Task: estimate the TASK result for interstitial hydrogen close to the interface of nitridated SiO2 on the polar faces of 4H-SiC (2.1 Å into the 4H-SiC from interface 2, the C face, (000-1), of 4H-SiC against nitrided SiO2, bonded to 1 C at charge +1, bonded to 1 C at charge -1) (remark: one site in one model; shallow levels aren't counted).
Answer: equilibrium defect charge at EF − EV = 0, referenced to the 4H-SiC valence band 1 e and stable charge state for EF at the 4H-SiC conduction band minimum -1 e